Calculated properties

Calculations on the substitutional-interstitial W-O pair (W on the Cu site) in cubic copper (Fm-3m, No. 225) (108-site supercell, pair separation 1.90 Å, 4 common host neighbors, O coordinated by 5 Cu) with r2SCAN meta-GGA yield a shortest O-Cu interatomic distance of 1.98 Å.